Cu<sub>i</sub> diffusion in garnet Y<sub>3</sub>Al<sub>5</sub>O<sub>12</sub> [Ia-3d] (+1 charge state) was studied in r²SCAN, where its energy barrier for three-dimensional migration equals 0.41 eV.
Zr migration by the interstitial mechanism in Y2O3 [Ia-3] (bixbyite, charge +2) was studied in HSE06 (remark: If the spin changes on the way, to 2 unpaired electrons, the barrier in r2SCAN could be as low as 2.01 eV; If the spin changes on the way, to 2 unpaired electrons, the barrier in HSE06 could be as low as 1.94 eV), where its energy barrier for three-dimensional migration equals 2.05 eV.
Ge<sub>i</sub> diffusion in zinc-blende GaAs (neutral) was studied in HSE06, where its migration barrier in all three dimensions equals 0.80 eV.
Within HSE06, N<sub>i</sub> diffusion in α-quartz GeO<sub>2</sub> (+3 charge state) (remark: this method missed its lab check) is found to have a migration energy E<sub>m</sub> parallel to [0 0 1] of 0.97 eV.
Within HSE06, interstitial vanadium diffusion in 3C-SiC [F-43m] (neutral, unpaired electrons: 5) (remark: In r2SCAN, at the highest saddle, a mostly filled level lies 0.13 eV above the host's conduction edge, so with that method's gap the defect may not hold this charge there; If the spin changes on the way, to 3 unpaired electrons, the barrier in r2SCAN could be as low as 2.88 eV; If the spin changes on the way, to 3 unpaired electrons, the barrier in HSE06 could be as low as 2.90 eV; If the spin changes on the way, to 1 unpaired electrons, the barrier in r2SCAN in the smaller cell could be as low as 3.09 eV) is found to have an energy barrier for three-dimensional migration of 3.50 eV.
Within r²SCAN, Li<sub>i</sub> diffusion in zinc-blende CdTe (+1 charge state) (remark: this method missed its lab check) is found to have a migration barrier in all three dimensions of 0.30 eV.
Within r²SCAN on a learned potential's paths, migration of the scandium vacancy in thortveitite-type Sc<sub>2</sub>Ge<sub>2</sub>O<sub>7</sub> (ion charge: 3, path: the easiest) is found to have a diffusion barrier of 1.74 eV.
Within RPA+ on HSE06's orbitals, Au migration by the interstitial mechanism in TiO2 (rutile, charge +3) (remark: The test that the top is a first-order saddle didn't settle; this method missed its lab check) is found to have a migration energy E<sub>m</sub> parallel to [0 0 1] of 0.85 eV.
Within r²SCAN+rVV10 on a learned potential's paths, Cu migration by the interstitial mechanism in BaYCuTe3 [Cmcm] (charge: 1, path: the easiest) is found to have a diffusion barrier of 0.76 eV.
Within HSE06, Ta migration by the interstitial mechanism in BN (zinc-blende, charge +2, unpaired electrons: 1) (remark: this method missed its lab check) is found to have a migration barrier in all three dimensions of 2.32 eV.
Within CCSD(T) embedded in RPA+, Br<sub>i</sub> diffusion in zinc-blende ZnS (+1 charge state) (remark: this method missed its lab check) is found to have a migration barrier in all three dimensions of 0.85 eV.
Ag migration by the interstitial mechanism in ZnSe [F-43m] (zinc-blende, charge +1) was studied in r²SCAN, where its energy barrier for three-dimensional migration equals 0.32 eV.
Within r²SCAN, N<sub>i</sub> diffusion in β-Ga<sub>2</sub>O<sub>3</sub> (+3 charge state) (remark: this method missed its lab check) is found to have a migration energy E<sub>m</sub> parallel to [0 1 0] of 0.66 eV.
Within RPA+ on HSE06's orbitals, Mn<sub>i</sub> diffusion in diamond-cubic Ge (+2 charge state, unpaired electrons: 5) (remark: The program warned of gap_may_close) is found to have a migration barrier in all three dimensions of 0.59 eV.
Within r²SCAN, Ca migration by the interstitial mechanism in Si (diamond-cubic, charge +2) is found to have a migration barrier in all three dimensions of 1.60 eV.
Within r²SCAN, F<sub>i</sub> diffusion in monoclinic HfO<sub>2</sub> (-1 charge state) (remark: this method missed its lab check) is found to have a hopping barrier within the (1 0 0) plane of 1.52 eV.
Within r²SCAN, oxygen-vacancy-assisted migration of oxygen-site fluorine in bixbyite In<sub>2</sub>O<sub>3</sub> [Ia-3] (+1 charge state) (remark: r2SCAN's barrier changed by -0.48 eV from the smaller supercell to the larger, so it may not be converged in the cell's size; The final single points moved r2SCAN's barrier by +0.17 eV, so it depends on the k-points, or on which electronic state a run finds; At the lowest form or the saddle a carrier is only weakly bound, and spreads over much of the supercell) is found to have an energy barrier for three-dimensional migration of 1.38 eV and a highest saddle-point energy for solute jumps of 1.07 eV.
Within RPA+ on HSE06's orbitals, Al<sub>i</sub> diffusion in zinc-blende GaP (+1 charge state) is found to have a migration barrier in all three dimensions of 1.33 eV.
Within CCSD(T) embedded in RPA+, migration of the oxygen vacancy in fluorite-type ThO<sub>2</sub> (+2 charge state) (remark: not checked against measurements) is found to have a migration energy for a nearest-neighbour jump of 2.80 Å of 0.77 eV.
Fe<sub>i</sub> diffusion in orthorhombic Si<sub>2</sub>N<sub>2</sub>O [Cmc2<sub>1</sub>] (neutral, unpaired electrons: 2) was studied in HSE06, where its E<sub>mig</sub> along [0 0 1] equals 0.52 eV.
Cu<sub>i</sub> diffusion in orthorhombic YF<sub>3</sub> [Pnma] (+1 charge state) was studied in HSE06, where its E<sub>mig</sub> along [0 1 0] equals 0.71 eV.
Within r²SCAN, Li migration by the interstitial mechanism in SiO2 (α-quartz, charge +1) (remark: this method missed its lab check) is found to have a migration energy E<sub>m</sub> parallel to [0 0 1] of 0.14 eV.
Within HSE06, N migration by the vacancy mechanism in ZrO2 (monoclinic, on O's site, paired with a vacancy of O, charge +1) (remark: this method missed its lab check) is found to have a hopping barrier within the (1 0 0) plane of 2.21 eV.
Within r²SCAN, Zr<sub>i</sub> diffusion in zinc-blende GaSb [F-43m] (+1 charge state, unpaired electrons: 3) (remark: If the spin changes on the way, to 1 unpaired electrons, the barrier in r2SCAN could be as low as 1.47 eV) is found to have an energy barrier for three-dimensional migration of 1.91 eV.
Within CCSD(T) embedded in RPA+, P migration by the interstitial mechanism in AlAs (zinc-blende, charge +1) (remark: The program warned of embedding_orbital_count_uncertain) is found to have a migration barrier in all three dimensions of 0.77 eV.
Within r²SCAN on a learned potential's paths, Zn migration by the interstitial mechanism in spinel ZnGa2O4 [Fd-3m] (charge: 2, path: the easiest) is found to have a diffusion barrier of 0.30 eV.
Within HSE06, Pt<sub>i</sub> diffusion in zinc-blende InP [F-43m] (+1 charge state, unpaired electrons: 1) is found to have an energy barrier for three-dimensional migration of 1.01 eV.
He<sub>i</sub> diffusion in θ-Al<sub>2</sub>O<sub>3</sub> (neutral) was studied in CCSD(T) embedded in RPA+ (remark: this method missed its lab check), where its migration energy E<sub>m</sub> parallel to [0 1 0] equals 0.88 eV.
Within HSE06 on a learned potential's paths, Ag<sub>i</sub> diffusion in delafossite AgInO<sub>2</sub> (ion charge: 1, path: the easiest) is found to have a diffusion barrier of 0.02 eV.
Within HSE06, Ru migration by the interstitial mechanism in ZnO [P63mc] (wurtzite, charge +2) (remark: At the highest saddle the closed shell isn't the lowest electronic state; If the spin changes on the way, to 4 unpaired electrons, the barrier in r2SCAN in the smaller cell could be as low as 1.13 eV; If the spin changes on the way, to 2 unpaired electrons, the barrier in r2SCAN could be as low as 1.01 eV; If the spin changes on the way, to 2 unpaired electrons, the barrier in HSE06 could be as low as 1.35 eV) is found to have a barrier to migration along the (0 0 1) plane of 1.98 eV.
Within r²SCAN, Co migration by the interstitial mechanism in BeO [P63mc] (wurtzite, charge 0, unpaired electrons: 1) is found to have a barrier to migration along the (0 0 1) plane of 0.40 eV and an upper bound to the energy barrier for migration in three dimensions of 1.15 eV.
Si<sub>i</sub> diffusion in wurtzite GaN [P6<sub>3</sub>mc] (+2 charge state) was studied in HSE06 (remark: In r2SCAN a form with the displaced host atom further from the guest, or the host further rearranged, lies up to 0.3 eV below the lowest compact form), where its barrier to migration along the (0 0 1) plane equals 1.25 eV.